First-principles data

When ScPd4ZnGa2 (Immm) is calculated with DFT (r2SCAN), the density of states within about 0.4 eV of the Fermi energy is 0.350 states/eV per atom.
We ran DFT (r2SCAN) on Cr4NiGaS8 (I-4m2) and found that its density of states within about 0.4 eV of the Fermi energy is 0.401 states/eV per atom, its degree of spin polarisation around EF is -10.40 % and its largest local magnetic moment (spin contribution) is 2.982 μB.
When TiCo2Ni3Al4 (P4mm) is calculated with TPSS, the density of states within about 0.4 eV of the Fermi energy is 0.662 states/eV per atom.
When Sr3LaPd4 (P4/mmm) is calculated with vdW-DF2, the density of states within about 0.4 eV of the Fermi energy is 0.367 states/eV per atom.
When a neutral Cl vacancy in ScHCl (R-3m) (24-atom cell) is calculated with r2SCAN+D3(BJ)-ATM, the density of states within about 0.4 eV of the Fermi energy is 0.201 states/eV per atom.
When Au-site Pd (6-fold site) in Ba2Pt5Au5 (Pmmm) (1/10 substitution) is calculated with hybrid DFT (HSE06), the density of states within about 0.4 eV of the Fermi energy is 0.374 states/eV per atom.
When MnCu3Te4 (P-43m) is calculated with DFT (r2SCAN), the density of states within about 0.4 eV of the Fermi energy is 0.588 states/eV per atom, the degree of spin polarisation around EF is 16.24 % and the largest local magnetic moment (spin contribution) is 3.684 μB.
We ran hybrid DFT (HSE06) on La3Y2Sn3 (P63/mcm) and found that its density of states within about 0.4 eV of the Fermi energy is 0.688 states/eV per atom.
When Mg3Pd2Au4Zn3 (Imm2) is calculated with hybrid DFT (HSE06), the density of states within about 0.4 eV of the Fermi energy is 0.253 states/eV per atom.
We ran DFT-PBEsol on Au-site Li in Au2AgIn2Sn (P-4m2) (1/8 substitution) and found that its density of states within about 0.4 eV of the Fermi energy is 0.351 states/eV per atom.
We ran SOGGA11 on BaZnCdGa2 (C2) and found that its density of states within about 0.4 eV of the Fermi energy is 0.439 states/eV per atom.
When P substituting for Te in Cu2ZnSnSe3Te (Cm) (1 in 4) is calculated with rev-vdW-DF2, the density of states within about 0.4 eV of the Fermi energy is 0.281 states/eV per atom.